A Ga atom (with a share of the trapped electrons; neighbours O at 1.87, 1.88 and 1.90 Å; nearest metal Ga at 2.46 Å; 1.63 Å from the defect) at an O vacancy (charge 0; the missing O was bonded to 3 Ga; nearest metals Ga at 1.5 Å, Ga at 1.6 Å, Ga at 2.1 Å, Ga at 3.6 Å and Ga at 3.7 Å) in amorphous gallium zinc oxide with an atomic Ga:Zn ratio of 5:1 was studied in r2SCAN ΔSCF (remark: not checked against measurements; a learned potential made the glass), where its core-level Ga 2p binding-energy shift (relative to its element's mean in the defect-free film) equals -0.33 eV.
Within LAK ΔSCF on r2SCAN geometries, a Ga atom (neighbours O at 1.79, 1.86, 1.87 and 1.91 Å; nearest metal Ga at 3.20 Å; 2.1 Å from the defect) at an O vacancy (charge +2; the missing O was bonded to 3 Ga; nearest metals Ga at 1.9 Å, Ga at 2.1 Å, Ga at 2.4 Å, Ga at 3.1 Å and In at 3.3 Å) in amorphous indium gallium oxide with an atomic In:Ga ratio of 1:2 (remark: not checked against measurements; a learned potential made the glass; without the cell's charged background, about 0.2 eV higher per unit of positive charge) is found to have a core-level Ga 2p binding-energy shift (relative to its element's mean in the defect-free film) of 0.19 eV.
A Ga atom (bonded to 4 N at 1.87 to 1.99 Å; 3.0 Å from the defect's centre; 1.4 Å into the GaN from the interface at the N face (000-1) of GaN) at a Si dangling bond (backed by three N) (charge 0; spin moment 1 μB; 1.0 Å into the amorphous Si3N4 from the interface at the N face (000-1) of GaN) in a stack of Si3N4 on the polar faces of GaN was studied in r2SCAN ΔSCF on HSE06 geometries (remark: atoms' shifts narrowly missed their lab check; one small model of the interface; the mean of any spin-split line), where its core-level Ga 2p binding-energy shift (relative to the same atom without the defect) equals -0.02 eV.
Within r2SCAN ΔSCF, a Ga atom (neighbours O at 1.83, 1.84, 1.86 and 1.87 Å; nearest metal In at 3.21 Å) in amorphous mixed oxide of indium, gallium and zinc in the atomic proportions 10:1:1 (pristine structure from quench run 7) (remark: not checked against measurements; a learned potential made the glass) is found to have a core-level Ga 2p binding-energy shift (relative to its element's mean in the defect-free film) of -0.11 eV.
Within r2SCAN ΔSCF, a Ga atom (with a share of the trapped electrons; neighbours O at 1.88, 2.00, 2.08 and 2.13 Å; nearest metal In at 2.86 Å; 1.88 Å from the defect) at an O vacancy holding one H (charge -1; as H on metal; the missing O was bonded to 2 In and 1 Ga; nearest metals In at 1.9 Å, Ga at 1.9 Å, In at 2.4 Å, Zn at 2.6 Å and Zn at 3.3 Å) in amorphous mixed oxide of indium, gallium and zinc in the atomic proportions 2:1:3 (remark: not checked against measurements; a learned potential made the glass; it may ionize in a larger cell; metals trap two of the electrons, and in HSE06 such forms are almost never as stable as charge +1; without the cell's charged background, about 0.2 eV higher per unit of positive charge) is found to have a core-level Ga 2p binding-energy shift (relative to its element's mean in the defect-free film) of -0.57 eV.
Within HSE06 ΔSCF on r2SCAN geometries, a Ga atom (neighbours O at 1.90, 1.91, 1.94 and 2.12 Å; H at 1.58 Å; nearest metal Zn at 2.90 Å; 1.58 Å from the defect) at an O vacancy with one H 3.5 Å away (charge -1; as H on metal; the missing O was bonded to 1 In and 2 Ga; the metals nearest to the vacant site are In at 1.5 Å, Ga at 1.7 Å, In at 2.6 Å, Ga at 2.9 Å and Ga at 3.2 Å) in amorphous mixed oxide of indium, gallium and zinc in the atomic proportions 1:2:1 (remark: not checked against measurements; a learned potential made the glass; metals trap two of the electrons, and in HSE06 such forms are almost never as stable as charge +1; without the cell's charged background, about 0.2 eV higher per unit of positive charge) is found to have a core-level Ga 2p binding-energy shift (relative to its element's mean in the defect-free film) of -0.84 eV.
A Ga atom (bonded to 3 N at 1.95 to 1.97 Å; 1.7 Å from the defect's centre; 0.6 Å into the Al0.25Ga0.75N from the interface at the metal face (0001) of Al0.25Ga0.75N) at an N vacancy (charge +1; 1.2 Å into the amorphous Si3N4 from the interface at the metal face (0001) of Al0.25Ga0.75N) in a stack of Si3N4 on the polar faces of Al0.25Ga0.75N was studied in r2SCAN ΔSCF on HSE06 geometries (remark: atoms' shifts narrowly missed their lab check; one small model of the interface), where its core-level Ga 2p binding-energy shift (relative to the same atom without the defect) equals 0.68 eV.
A Ga atom (bonded to 5 O at 1.85 to 2.29 Å; bonded to the added O; 1.4 Å into the amorphous InGa3Zn2O8 from the interface) at interstitial O (charge -2; 0.8 Å into the amorphous InGa3Zn2O8 from the interface) in a stack of Al₂O₃ on InGa₃Zn₂O₈ (both amorphous) was studied in HSE06 ΔSCF (remark: atoms' shifts narrowly missed their lab check; one small model of the interface; includes a wider rearrangement of the stack; atoms move off their sites), where its core-level Ga 2p binding-energy shift (relative to the mean line inside the amorphous InGa3Zn2O8 without the defect) equals -0.64 eV.
A Ga atom (with a share of the trapped electrons; neighbours O at 1.90, 1.90 and 1.97 Å; nearest metal In at 2.71 Å; 1.44 Å from the defect) at an O vacancy with one H 2.1 Å away (charge -1; as H on metal; the missing O was bonded to 1 In and 2 Ga; the metals nearest to the vacant site are Ga at 1.4 Å, In at 1.7 Å, Ga at 2.5 Å, Ga at 3.4 Å and Ga at 3.4 Å) in amorphous indium gallium oxide with an atomic In:Ga ratio of 1:1 was studied in r2SCAN ΔSCF (remark: not checked against measurements; a learned potential made the glass; the structure isn't a minimum in HSE06; metals trap two of the electrons, and in HSE06 such forms are almost never as stable as charge +1; without the cell's charged background, about 0.2 eV higher per unit of positive charge), where its core-level Ga 2p binding-energy shift (relative to its element's mean in the defect-free film) equals -0.44 eV.
A Ga atom (with a share of the trapped electrons; neighbours O at 1.94, 1.94 and 1.96 Å; nearest metal Zn at 2.41 Å; 3.87 Å from the defect) at interstitial H (charge -1; as a hydroxyl; nearest metals Zn at 2.4 Å, Ga at 2.5 Å, Ga at 2.6 Å, Zn at 2.6 Å and Ga at 2.9 Å) in amorphous gallium zinc oxide with an atomic Ga:Zn ratio of 1:1 was studied in r2SCAN ΔSCF (remark: not checked against measurements; a learned potential made the glass; metals trap two of the electrons; without the cell's charged background, about 0.2 eV higher per unit of positive charge), where its core-level Ga 2p binding-energy shift (relative to its element's mean in the defect-free film) equals -0.34 eV.
The nearest metal to an H on metal at an O vacancy holding one H (charge +1) in amorphous mixed oxide of indium, gallium and zinc in the atomic proportions 2:1:1 was studied in r2SCAN ΔSCF (remark: not checked against measurements; a learned potential made the glass; without the cell's charged background, about 0.2 eV higher per unit of positive charge), where its core-level Ga 2p binding-energy shift (relative to its element's mean in the defect-free film, mean over 8 sites where that is Ga) equals 0.25 eV, its core-level Ga 2p binding-energy shift (relative to its element's mean in the defect-free film, lowest of 8 sites where that is Ga) equals -0.08 eV and its core-level Ga 2p binding-energy shift (relative to its element's mean in the defect-free film, highest of 8 sites where that is Ga) equals 0.60 eV.
A Ga atom (neighbours O at 1.83, 1.84 and 1.91 Å; H at 1.57 Å; nearest metal Ga at 2.98 Å; 1.57 Å from the defect) at an O vacancy with one H 3.5 Å away (charge -1; as H on metal; the missing O was bonded to 2 In and 1 Ga; the metals nearest to the vacant site are In at 1.7 Å, In at 1.8 Å, In at 2.1 Å, In at 3.0 Å and In at 3.6 Å) in amorphous mixed oxide of indium, gallium and zinc in the atomic proportions 4:1:1 was studied in LAK ΔSCF on r2SCAN geometries (remark: not checked against measurements; a learned potential made the glass; it may ionize in a larger cell; metals trap two of the electrons, and in HSE06 such forms are almost never as stable as charge +1; without the cell's charged background, about 0.2 eV higher per unit of positive charge), where its core-level Ga 2p binding-energy shift (relative to its element's mean in the defect-free film) equals -0.23 eV.
Within HSE06 ΔSCF on r2SCAN geometries, a Ga atom (with a share of the trapped electrons; neighbours O at 1.89, 1.89 and 1.93 Å; nearest metal Ga at 2.45 Å; 4.5 Å from the defect) at interstitial H (charge -1; as a hydroxyl; nearest metals Zn at 2.5 Å, In at 2.6 Å, In at 2.6 Å, Ga at 2.6 Å and In at 2.9 Å) in amorphous mixed oxide of indium, gallium and zinc in the atomic proportions 3:1:1 (remark: not checked against measurements; a learned potential made the glass; metals trap two of the electrons, and in HSE06 such forms are almost never as stable as charge +1; includes a lasting rearrangement of the glass; without the cell's charged background, about 0.2 eV higher per unit of positive charge) is found to have a core-level Ga 2p binding-energy shift (relative to its element's mean in the defect-free film) of -0.49 eV.
Within HSE06 ΔSCF on r2SCAN geometries, Se on As's site next to interstitial H in zinc-blende GaAs (space group F-43m) (charge 0, atom: Ga with 1 H at 1.62 Å and 3 As at 2.42 Å, 1.6 Å from the defect) (remark: such values missed their lab check, which had only other elements; one k-point can split like atoms by about 0.3 eV) is found to have a core-level Ga 2p binding-energy shift (relative to the perfect crystal) of -0.47 eV.
Within r2SCAN ΔSCF, the complex formed by interstitial O and a Hf dopant on a Ga site in monoclinic Ga₂O₃ (charge +1, on the Ga site with 6 O at 1.94 to 2.07 Å and the O site with 3 Ga at 1.84 to 1.94 Å, atom: Ga with 5 O at 1.82 to 2.05 Å, 2.1 Å from the defect) (remark: such values missed their lab check, which had only other elements) is found to have a core-level Ga 2p binding-energy shift (relative to the same site in the perfect crystal) of 0.77 eV, a core-level Ga 2p binding-energy shift (relative to the mean over Ga's sites in the perfect crystal) of 0.82 eV, an initial-state part of the Ga 2p shift (relative to the same site in the perfect crystal) of 0.74 eV and a final-state (screening) part of the Ga 2p shift (relative to the same site in the perfect crystal) of 0.03 eV.
Within LAK ΔSCF on r2SCAN geometries, a Ga atom (with a share of the trapped electrons; neighbours O at 1.88, 1.91, 2.03 and 2.16 Å; nearest metal Ga at 2.44 Å; 1.58 Å from the defect) at an O vacancy (charge 0; the missing O was bonded to 1 In and 2 Ga; nearest metals Ga at 1.6 Å, Ga at 1.8 Å, In at 2.5 Å, Ga at 3.0 Å and Zn at 3.2 Å) in amorphous mixed oxide of indium, gallium and zinc in the atomic proportions 1:3:2 (remark: not checked against measurements; a learned potential made the glass) is found to have a core-level Ga 2p binding-energy shift (relative to its element's mean in the defect-free film) of -0.30 eV.